LDA run on hexagonal Mo1 S2 Se2 Ta1 (P-6m2), Sb atom occupying a Mo lattice site (Sb_Mo), site fraction 1/4 (remark: doubtful) finished: mean density of states in a window of roughly ±0.4 eV centred on E_F = 0.536 states/eV per atom
r²SCAN+D3(BJ) run on tetragonal lead(IV) fluoride (PbF4) (I4/mmm), 2D sheet, 2-layer-thick film finished: ionization potential = 11.21 eV